Calculations on oxygen vacancy (V_O) in amorphous InGaZnO4 quenched at 3 K/ps (168-atom model no. 4) with r2SCAN + transition-state theory (remark: a learned potential made the glass; not checked against measurements) yield an activation energy for defect diffusion (charge +2, 100–400 °C) of 2.23 eV and a log₁₀(D₀ / cm² s⁻¹) for charge state +2, 100–400 °C of 0.3. With HISS + transition-state theory with r2SCAN prefactors, we obtain for H_i in a-Ga-Zn-O (Ga:Zn = 5:1) (174-atom model no. 6) (remark: a learned potential made the glass; the activation energy is too high, to judge by measurements) an activation energy for defect diffusion (charge +1, 100–400 °C) of 2.11 eV and a log₁₀(D₀ / cm² s⁻¹) for charge state +1, 100–400 °C of 0.1. Calculations on H_i in a-Ga-Zn-O (Ga:Zn = 2:1) (168-atom model no. 7) with HSE06 (relaxed in HSE06) + transition-state theory with r2SCAN prefactors (remark: a learned potential made the glass; the activation energy is too high, to judge by measurements) yield an activation energy for defect diffusion (charge +1, 100–400 °C) of 1.14 eV and a log₁₀(D₀ / cm² s⁻¹) for charge state +1, 100–400 °C of -1.7. Calculations on O-vacancy defect in a-In-Ga-Zn-O of metal composition In:Ga:Zn = 4:2:3 (atomic) (168-atom model no. 1) with r2SCAN + transition-state theory (remark: a learned potential made the glass; not checked against measurements) yield an activation energy for defect diffusion (charge +2, 100–400 °C) of 1.31 eV and a log₁₀(D₀ / cm² s⁻¹) for charge state +2, 100–400 °C of -1.9. Calculations on oxygen vacancy in amorphous mixed In–Ga oxide, metal ratio In:Ga = 1:5 (180-atom model no. 3) with HISS + transition-state theory with r2SCAN prefactors (remark: a learned potential made the glass; not checked against measurements; corrected for the glass's own relaxation) yield an activation energy for defect diffusion (charge +2, 100–400 °C) of 2.10 eV and a log₁₀(D₀ / cm² s⁻¹) for charge state +2, 100–400 °C of -0.9. Calculations on H at an interstitial site in amorphous In-Ga-Zn oxide (In:Ga:Zn = 1:2:1 at. ratio) (sample mean) with HISS + transition-state theory with r2SCAN prefactors (remark: a learned potential made the glass; the activation energy is too high, to judge by measurements) yield an activation energy for defect diffusion (charge +1, 100–400 °C) of 1.33 eV. Calculations on oxygen vacancy in amorphous mixed In–Zn oxide, metal ratio In:Zn = 2:1 (168-atom model no. 3) with HISS + transition-state theory with r2SCAN prefactors (remark: a learned potential made the glass; not checked against measurements; the highest saddle's energy is only estimated; corrected for the glass's own relaxation; a lower path may be missing) yield an activation energy for defect diffusion (charge +2, 100–400 °C) of 1.30 eV and a log₁₀(D₀ / cm² s⁻¹) for charge state +2, 100–400 °C of -1.0. With HSE06 + transition-state theory with r2SCAN prefactors, we obtain for an O vacancy in amorphous In-Ga-Zn oxide (In:Ga:Zn = 1:1:2) (mean over samples) (remark: a learned potential made the glass; not checked against measurements) an activation energy for defect diffusion (charge +2, 100–400 °C) of 1.22 eV. Calculations on H at an interstitial site in amorphous In-Ga-Zn oxide (In:Ga:Zn = 10:1:1 at. ratio) (177-atom model no. 3) with HISS + transition-state theory with r2SCAN prefactors (remark: a learned potential made the glass; the activation energy is too high, to judge by measurements) yield an activation energy for defect diffusion (charge +1, 100–400 °C) of 1.30 eV and a log₁₀(D₀ / cm² s⁻¹) for charge state +1, 100–400 °C of -1.1. Calculations on oxygen vacancy in amorphous mixed In–Zn oxide, metal ratio In:Zn = 1:1 (162-atom model no. 1) with HSE06 (relaxed in HSE06) + transition-state theory with r2SCAN prefactors (remark: a learned potential made the glass; not checked against measurements; corrected for the glass's own relaxation) yield an activation energy for defect diffusion (charge +2, 100–400 °C) of 1.08 eV and a log₁₀(D₀ / cm² s⁻¹) for charge state +2, 100–400 °C of -1.6. With HSE06 + transition-state theory with r2SCAN prefactors, we obtain for O-vacancy defect in a-In-Ga-Zn-O of metal composition In:Ga:Zn = 2:1:2 (atomic) (161-atom model no. 5) (remark: a learned potential made the glass; not checked against measurements; corrected for the glass's own relaxation) an activation energy for defect diffusion (charge +2, 100–400 °C) of 1.38 eV and a log₁₀(D₀ / cm² s⁻¹) for charge state +2, 100–400 °C of -3.1. With HSE06 + transition-state theory with r2SCAN prefactors, we obtain for oxygen vacancy in amorphous mixed In–Ga oxide, metal ratio In:Ga = 3:1 (180-atom model no. 4) (remark: a learned potential made the glass; not checked against measurements; the highest saddle's energy is only estimated; corrected for the glass's own relaxation; a lower path may be missing) an activation energy for defect diffusion (charge +2, 100–400 °C) of 1.10 eV and a log₁₀(D₀ / cm² s⁻¹) for charge state +2, 100–400 °C of -2.0. Calculations on O-vacancy defect in a-In-Ga-Zn-O of metal composition In:Ga:Zn = 3:2:1 (atomic) (174-atom model no. 1) with r2SCAN + transition-state theory (remark: a learned potential made the glass; not checked against measurements) yield an activation energy for defect diffusion (charge +2, 100–400 °C) of 1.15 eV and a log₁₀(D₀ / cm² s⁻¹) for charge state +2, 100–400 °C of -1.4. Calculations on O-vacancy defect in a-In-Ga-Zn-O of metal composition In:Ga:Zn = 4:1:1 (atomic) (174-atom model no. 5) with HSE06 + transition-state theory with r2SCAN prefactors (remark: a learned potential made the glass; not checked against measurements; the highest saddle's energy is only estimated; a lower path may be missing) yield an activation energy for defect diffusion (charge +2, 100–400 °C) of 1.65 eV and a log₁₀(D₀ / cm² s⁻¹) for charge state +2, 100–400 °C of -0.1. Calculations on O-vacancy defect in a-In-Ga-Zn-O of metal composition In:Ga:Zn = 2:1:1 (atomic) (171-atom model no. 5) with r2SCAN + transition-state theory (remark: a learned potential made the glass; not checked against measurements) yield an activation energy for defect diffusion (charge +2, 100–400 °C) of 1.45 eV and a log₁₀(D₀ / cm² s⁻¹) for charge state +2, 100–400 °C of -2.0. Calculations on interstitial H in amorphous In-Ga-Zn oxide (In:Ga:Zn = 1:3:6) (154-atom sample no. 3) with HSE06 (relaxed in HSE06) + transition-state theory with r2SCAN prefactors (remark: a learned potential made the glass; the activation energy is too high, to judge by measurements) yield an activation energy for defect diffusion (charge +1, 100–400 °C) of 1.13 eV and a log₁₀(D₀ / cm² s⁻¹) for charge state +1, 100–400 °C of -2.0.